| Compound | Symmetry | Method | Result |
|---|---|---|---|
| monoclinic Sr₃Pd₄Si₂ | C2/m, No. 12 | r²SCAN | elastic stiffness C44 29.3 GPa; elastic stiffness C55 17.7 GPa; elastic stiffness C66 20.0 GPa; elastic stiffness C15 -7.7 GPa; elastic stiffness C25 6.2 GPa; elastic stiffness C35 4.5 GPa |
| SrZrRh | P4/nmm | r²SCAN | enthalpy of formation -0.48 eV atom⁻¹ |